First-principles data

Calculations on the (11-20) surface of InAl2 (space group P-3m1) (7.5 Å film) with WC yield an electron work function of 3.90 eV.
Calculations on the (100) surface of Ni2GaGe2 (space group Pmmn) (6.0 Å film) with r²SCAN+rVV10 yield an electron work function of 4.86 eV.
With r²SCAN+rVV10+SOC, we obtain for the (100) surface of W5Mo4 (space group C2/m) (18.9 Å thick film) an electron work function of 4.13 eV.
Calculations on the (100) surface of Sr2InSn (space group P21/m) (18.7 Å film) with DFT-r2SCAN yield an electron work function of 3.03 eV.
Calculations on the (10-10) surface of TaWN (space group P31m) (18.0 Å thick film) with DFT-r2SCAN yield an electron work function of 4.26 eV.
Calculations on the (100) surface of BaAu2BiSb (space group P4/nmm) (7.4 Å film) with DFT-PBEsol yield an electron work function of 3.96 eV.
With r²SCAN-L, we obtain for the (100) surface of AuCu2SiS4 (space group I-42m) (13.4 Å thick film) an electron work function of 6.05 eV.
With DFT-r2SCAN, we obtain for a (100) thin film of VZnGa2 (thickness ≈ 9 Å, Nb substituted for the outermost V) (remark: doubtful) an electron work function of 4.48 eV.
Calculations on the (010) surface of LaScNiS3 (space group P21/m) (9.3 Å thick film) with DFT-r2SCAN yield an electron work function of 4.11 eV.
Calculations on a 2D sheet of MnSbTe (space group P3m1) (2-layer slab) with DFT-HSE06 (remark: doubtful) yield an electron work function of 5.16 eV.
With DFT-PBEsol, we obtain for a (001) film of Ru2Co3 (about 13 Å thick ({110} on the underlying cubic axes), with Cu for the outermost Ru) an electron work function of 4.54 eV.
With DFT-PBEsol, we obtain for the (100) surface of RhCu5 (space group Cmmm) (5.5 Å thick film) an electron work function of 4.96 eV.